DFT results

- ZnCoSr$_2$O$_2$S$_2$ in P3m1, No. 156: MACE-MPA-0 (machine-learned potential) modulus of rigidity (Hill average) 27.62 GPa, modulus of elasticity (Hill average) 71.32 GPa, c$_{11}$ 91.87 GPa, c$_{12}$ 39.25 GPa, c$_{13}$ 38.01 GPa, c$_{33}$ 97.90 GPa